DFT results

Calculations on a substrate-free brookite-type TiO₂ film ((001) orientation, 6 cation layers) (bare slab, Miller indices for a 9.2 × 5.4 × 5.1 Å cell) with r2SCAN on r2SCAN+rVV10 geometries (remark: not checked against measurements) yield an E_surf (mean of both faces) of 1.15 J/m² and an abs(E_vac(top face) − E_vac(bottom face)) of 0.00 eV.
Calculations on HCOOH adsorbed on TiN(111), with a full layer of NH in the places of the next N (coverage 1.08 per nm², intact) with r2SCAN+rVV10 (remark: an idealized termination) yield an E_def(surface) of 0.16 eV, an adsorbate contribution to the deformation energy of 0.05 eV, an interaction energy between the distorted adsorbate and distorted surface of -0.78 eV, a nonlocal dispersion contribution to the adsorption energy of -0.18 eV, an adsorption-induced change in zero-point energy of 0.02 eV and a maximum harmonic frequency of the adsorbate of 3024 1/cm.
Calculations on the gas-phase dissociative electron attachment e⁻ + Mg(tBu)Cl → Mg(tBu)⁻ + Cl with r2SCAN-D4//ωB97X-D3(BJ) (remark: not checked against measurements) yield a thermochemical threshold Eth(0 K) of 3.83 eV.
Calculations on L12 Zr₃Al ((001) single crystal, in-plane transport perpendicular to [100], fully diffuse surface scattering (p = 0)) with r2SCAN + a Boltzmann size-effect model (remark: not checked against measurements; its bulk resistivity comes from a calculation that missed its lab check) yield a line resistivity at 295 K (5 nm CD, aspect ratio 1) of 66.3 μΩ-cm, a line resistivity at 295 K (10 nm CD, aspect ratio 1) of 50.0 μΩ-cm and a line resistivity at 295 K (20 nm CD, aspect ratio 1) of 42.4 μΩ-cm.
Calculations on the ionizing collision of an electron with a free OsH₄ molecule producing OsH₃ + H⁺ + 2e with r2SCAN-D4//ωB97X-D3(BJ) (remark: not checked against measurements) yield a thermochemical threshold Eth(0 K) of 16.62 eV.
Calculations on surface decomposition of Mo(NO)* to Mo* + NO* over Mo(111) with rev-vdW-DF2 (remark: this method missed its lab check; only an estimate, as no saddle converged) yield an activation energy (Ea) relative to the adsorbed reactant state of 0.27 eV.
Calculations on Si-doped wurtzite AlN with Si on 12.5% of cation sites and charge-compensating vacancies on 4.17% of cation sites (cell relaxed to zero stress, single Al₄₀Si₆N₄₈ SQS, all units switched together via the layered hexagonal phase) with DFT (LDA) (remark: not checked against measurements) yield a transition-state energy for polarization switching, relative to the initial polar state of 183.7 meV per formula unit, an energy of the switched state referenced to the as-built state, dopants staying on the same sites of 11.0 meV per formula unit and a Psp (half the switching charge along c) of 137.8 μC/cm².
With r2SCAN+rVV10, we obtain for the reaction N-H* + HfCp(OMe)3 → N-Hf(OMe)3* + CpH (HfCp(OMe)3 = (cyclopentadienyl)trimethoxohafnium) on AlN(0001) with every outermost Al atom capped, 75% by NH₂ and 25% by NH₃ (simulation cell cross-section 1.00 nm²) (remark: the polar slab has an unscreened field) a Hf–N bond length of the newly formed bond in the product of 2.26 Å.